DFT results

TiC/1.8 nm HfO2/0.7 nm SiO2 (O-plane vacancies: 3, contact-plane vacancies: 4)
functional: LDA
gate voltage at threshold: 0.926 V
log10 of the gate leakage current density: -10.1 A/cm²
sheet carrier concentration in the channel: 0.000137 10¹²/cm²
Φ_m,eff: 5.13 eV
interfacial separation energy: 9.41 J/m2